Computed values

## Y-doped m-HfO2 (P21/c), 12.5 cat% Y, with 3.12% compensating O vacancies, clamped to the polar phase's (001) plane at +2% biaxial strain, in its own lowest orientation, one quasi-random Hf28Y4O62 cell
r2SCAN+rVV10 results
remark: not checked against measurements
shortest edge of the pseudocubic cell: 5.150 Å
middle edge of the pseudocubic cell: 5.158 Å
longest edge of the pseudocubic cell: 5.349 Å

## zinc-blende Si0.5Ge0.5, Y_Si, an ordered alloy, charge 0, spin 1/2, about Cs symmetry, nucleus: Ge with 4 Si at 2.39 to 2.42 Å, 3.19 Å from the atom with the most spin, mean of 2 alike
r2SCAN on HSE06 geometries results
remark: sensitive to the k-mesh; rough, as it's sensitive to the k-mesh; the isotropic part lacks core polarization
isotropic ⁷³Ge hyperfine coupling a: -9.01 MHz
axial ⁷³Ge hyperfine coupling b (A∥ = a + 2b): -0.90 MHz